Formula, Functional, Remark, Result
*SiHF3 → *SiF3 + *H over Mo(111), harmonic transition-state theory on RPBE//rev-vdW-DF2, "it probably has a faster way to split; no saddle was found on the path; the reactant is unbound in this method, so this means little", log10 k_fwd (s⁻¹) at 200 °C 13.0; log10 k_fwd (s⁻¹) at 300 °C 13.1; log10 k_fwd (s⁻¹) at 400 °C 13.1
*CH3CCH → *CH3CC + *H over Ir(111), harmonic transition-state theory on rev-vdW-DF2, this method missed its lab check on barriers, "log10 k_fwd (s⁻¹) at 200 °C 1.8; log10 k_fwd (s⁻¹) at 300 °C 3.9; log10 k_fwd (s⁻¹) at 400 °C 5.4; 300 °C reverse rate constant per site at unit coverages, log10(k/s⁻¹) 6.6; common logarithm of the reaction probability per molecule striking the surface from the gas at 300 °C 0.0"